rhombohedral BiFeO₃, Mo atom occupying a Fe lattice site (Mo_Fe), on 1 of 6 sublattice sites by PBEsol (remark: doubtful: the moment doesn't fit the electron count, so bands are partly filled on this k-mesh) → total spin moment per cell 2.68 μB, maximum atom-resolved spin moment 3.517 μB
hexagonal Mg₇Y₃Ru [No. 194], Ni atom occupying a Ru lattice site (Ni_Ru), on 1 of 4 sublattice sites by r2SCAN → unit-cell parameter a 10.21 angstrom, cell length c 6.016 angstrom, average bond length at the dopant site (8 nearest neighbors) 2.795 angstrom, change in cell volume per atom -0.384 %
tetragonal MoPt₂Cu (110) surface [No. 123], t_film = 7.8 Å by r2SCAN → work function φ 4.94 eV
D022-TiNi₃ by MEAM (force field) → lowest zone-center optical phonon frequency (negative if imaginary) 146.3 cm^-1
hexagonal Sr₃Ca₂Sb₃ [No. 193], Sc atom occupying a Ca lattice site (Sc_Ca), on 1 of 8 sublattice sites by PBEsol → substitutional energy 1.01 eV
beta-Po (101̄1) surface, t_film = 13.1 Å by PET-MAD-S 1.6 (machine-learned potential) → specific surface energy 0.17 J/m^2
cubic SrMoF₆ (110) surface [No. 225], t_film = 9.2 Å by r2SCAN → electron affinity (EA) 4.74 eV
orthorhombic GaAlBN₃ [No. 36], neutral native N interstitial (Nᵢ), simulation box of 24 atoms by HISS → calculated energy gap between occupied and unoccupied states 2.727 eV, total spin moment per cell 1 μB, maximum atom-resolved spin moment 0.256 μB